DFT results

HSE06 + one-dimensional multiphonon theory predicts that Au on Si's site next to interstitial H in diamond cubic Si (space group Fd-3m) (net spin 1 μB at charge -1 and 0 μB at charge -2) (remark: the carrier changes its orbital on the way; such values missed their lab check badly, and real capture can be far faster) has an electron-capture cross section of the -1 charge state at 300 K, direct multiphonon process of 2.4e-17 cm², an electron-capture cross section of the -1 charge state at 150 K, direct multiphonon process of 1.3e-17 cm², an electron-capture cross section of the -1 charge state at 450 K, direct multiphonon process of 2.9e-17 cm², a direct multiphonon electron capture coefficient at 300 K for the defect in charge state -1 of 4.9e-10 cm³/s and an activation energy of the electron capture cross-section near 300 K, charge state -1 of 0.02 eV.
r2SCAN + one-dimensional multiphonon theory with HSE06 coupling gives Rh at an interstitial site (Rhᵢ) in GaN (net spin 1 μB at charge 0 and 0 μB at charge -1, in a metastable form at charge 0) (remark: other routes probably dominate; such values missed their lab check badly, and real capture can be far faster) an electron-capture cross section of the 0 charge state at 300 K, direct multiphonon process of 8.2e-18 cm².